Formula; Symmetry; Case; Functional; Magnetic moment per atom [Bohr magnetons per atom]
Cu₂UAs₂(112̄0) slab; No. 164; 4.0 Å thick film; r²SCAN; 0.46